Calculated properties

formula  symmetry  case  experimental value  theory  remark  result
VRu3B  Pm-3m  -  -  PBEsol  -  E$_{form}$ -0.03 eV per atom
orthorhombic CaSrGaSi  #38  -  -  HSE03  doubtful  avg. Fermi velocity v$_{F}$ 4.649 10⁵ m/s
orthorhombic Ca$_{2}$Al$_{2}$O$_{5}$  #69  -  Ca2Al2O5 (amorphous): formation enthalpy = -695 kcal/mol (298 K, glass)  SevenNet-l3i5 (machine-learned potential)  -  E$_{form}$ -3.01 eV per atom
orthorhombic YScB$_{4}$  #71  -  -  PBEsol  without LO-TO splitting  top zone-centre optical mode 708 cm^-1
Mg2Cd5STe6  R3m  -  -  PBEsol  -  frequency of the lowest Γ-point optical mode (negative values denote imaginary frequencies) 16.40 cm^-1
VCuZn6  P4/mmm  -  -  PBEsol  -  average volume per atom 13.2 A^3/atom
monoclinic Pt$_{3}$Si  -  -  -  PBEsol  doubtful  electron-phonon interaction constant lambda 0.118; electronic mean free path at room temperature 16.08 nm
rhombohedral HfMoGe$_{2}$  #166  -  -  r2SCAN  -  average volume per atom 18.1 A^3/atom
orthorhombic BaAgZnAl$_{2}$  #44  -  -  r2SCAN  -  average volume per atom 23.3 A^3/atom
monoclinic LaAuS$_{2}$  #12  -  -  LDA (VWN)  doubtful  reciprocal of the direction-averaged inverse hole effective mass 1.004 m_0
rhombohedral V$_{2}$AlC  #166  -  -  r2SCAN  doubtful  c-axis Drude plasma frequency 3.870 eV
tetragonal BaMg$_{2}$Cu$_{2}$  #139  -1.5% uniaxial strain along [001]  -  r2SCAN  -  average volume per atom 23.5 A^3/atom
cubic BeSiB  #216  -  -  r2SCAN  -  average volume per atom 9.8 A^3/atom
monoclinic YInI$_{4}$  #12  -  -  vdW-DF3-opt1  -  calculated band-gap energy 0.94 eV
SrMn2P2  P-3m1  -  -  LDA  -  density of states N(E) averaged over approximately E$_{F}$ ± 0.2 eV 0.844 states/eV per atom; spin polarization around the Fermi energy -16.07 %; largest local magnetic moment (spin contribution) 1.288 Bohr magnetons
orthorhombic Sc$_{3}$NiCu$_{2}$  #65  -  -  HSE06  -  frequency of the lowest Γ-point optical mode (negative values denote imaginary frequencies) 53.51 cm^-1